Computed values

Formula, Space group, Theory, ΔE_f [eV atom⁻¹]
CdMg2Zn2S2Te3, Cm, SOGGA, -0.63
Ti2SnSe6 (titanium tin selenide), P-3m1, r²SCAN+D3(BJ), -0.99